DFT results

Calculations on a BiTeBr/PbFI heterobilayer with HSE06 with r2SCAN's spin-orbit shift yield a computed Eg(PbFI) of 2.77 eV and a computed Eg(BiTeBr) of 1.41 eV. Calculations on TiTa2GeCN (P63mc) with r2SCAN yield a density ρ of 11.14 g/cc, a decomposition energy ΔEd (compound minus competing phases) of 123 meV atom⁻¹, a cohesive energy of 7.03 eV/atom and a N(EF) of 0.41 per eV per atom. With r2SCAN+rVV10, we obtain for P42/mnm TiO2(100) on C2/m AlNbO4(20-1) a work of interfacial separation of 0.667 J m-2, a shortest nearest-neighbor distance across the interface of 1.84 angstrom and an interface dipole potential of 0.371 eV. With r2SCAN+rVV10, we obtain for Pnma YScO3(001) on F-43m BeTe(110) a work of interfacial separation of 1.83 J m-2, a shortest nearest-neighbor distance across the interface of 1.54 angstrom and an interface dipole potential of -1.27 eV.